MgSiAsP (space group Cc), (110) facet by r²SCAN -> γ_surf 0.99 J/m2
ordered GeTe0.75Se0.25 (space group P2/c) by HSE06 -> computed band gap 0.59 eV
CrSc3C3 (space group Cmcm) by GGA-PBEsol -> B0 149 GPa
Ca2Al2Sn2O9 (space group Pbcn) by r2SCAN with the gap of HSE06, with independent particles -> largest principal refractive index in the long-wavelength limit 1.80, effective single-oscillator energy 10.9 eV
GdNaGeO4 (space group Pnma) by Boltzmann equation in r2SCAN -> Wigner coherence term as a fraction of the total lattice thermal conductivity at 300 K (r2SCAN, Boltzmann transport) 7.66 %, mean phonon Γ/ω at 300 K (r2SCAN BTE) 2.28 %
Cu4ZrSi2 (space group P42/mnm) by r²SCAN -> product λ⟨ω²⟩ of EPC constant and mean square phonon frequency in r2SCAN, with any SOC correction 189 meV², α²F-weighted log-average phonon energy from r2SCAN, including any correction for SOC 20.4 meV
TaGaSr2O6 (space group I4/m), gap: HSE06, wavelength: 193, period: 100, width: 30, height: 150 by an index that was given by hand (remark: with an index that was given by hand) -> WGP ER (λ = 193 nm) 38.4 dB, WGP transmittance at 193 nm 25 %, film refractive index at 193 nm 2.42, film extinction coefficient at 193 nm 1.24
Sn2Ga2S5 (space group Pna21) by HSE06 with spin-orbit coupling where it matters, at 300 K -> HSE06 electron DOS mass 1.08 mₑ